Q: What does r2SCAN+rVV10 give for a C atom (in C4H10Al; bonded to 3 H and C; one of 2 alike) of reacted AlEt3 (split into C4H10Al (on O) and C2H5 (on Si)) on amorphous SiO2 with 4.1 Si-CH3 per nm² (coverage 0.69 per nm²) (remark: one small patch, and a learned potential made the glass; other products may be lower)?
A: The internuclear distance of the carbon-hydrogen bond is 1.09 angstrom, the d_C-C is 1.54 angstrom and the height along the surface normal, measured from the adsorbate-free slab's topmost heavy atom is 3.6 angstrom.

Q: What does r2SCAN+rVV10 give for a C atom (bonded to 3 H and C; one of 2 alike) of intact adsorbed tricarbonyl(2,3-dimethylbutadiene)ruthenium on Ru(0001), with a quarter layer of O in hcp hollows (2×2) (coverage 0.99 per nm²) (remark: at best metastable, as a reacted form is lower)?
A: The internuclear distance of the carbon-hydrogen bond is 1.09 angstrom, the d_C-C is 1.50 angstrom and the height along the surface normal, measured from the adsorbate-free slab's topmost heavy atom is 3.6 angstrom.

Task: estimate the r2SCAN+rVV10 result for a C atom (in C5H9O2; bonded to 3 H and C; one of 2 alike) of reacted acetylacetone (enol) (turned into C5H9O2 (with H from the slab, on Si)) on H-capped Si(110) with H bonded 1:1 to the top-layer Si atoms (coverage 0.80 per nm²) (remark: other products may be lower).
Answer: internuclear distance of the carbon-hydrogen bond 1.09 angstrom, d_C-C 1.52 angstrom and height along the surface normal, measured from the adsorbate-free slab's topmost heavy atom 3.4 angstrom

Task: estimate the r2SCAN+rVV10 result for a C atom (in C5H6HfO; bonded to H, 2 C and Hf; one of 5 alike) of the adsorbed product of the step (O)2Hf(C5H5)(NMe2)* + H2O → (O)2Hf(C5H5)(OH)* + HNMe2 (earlier: HfCp(NMe2)3 binds at O-H and loses NMe2 as HNMe2, then the grafted group loses NMe2 as HNMe2 to another O-H) on hydroxylated m-HfO<sub>2</sub>(-111) with terminal and bridging OH coverages of 2.3 and 2.3 nm⁻² (coverage 0.76 per nm²) (remark: the product may have lower forms).
Answer: internuclear distance of the carbon-hydrogen bond 1.08 angstrom, length of the shortest carbon–carbon bond 1.41 angstrom, maximum C–C bond length 1.42 angstrom, internuclear distance of the carbon-hafnium bond 2.54 angstrom and height along the surface normal, measured from the adsorbate-free slab's topmost heavy atom 2.5 angstrom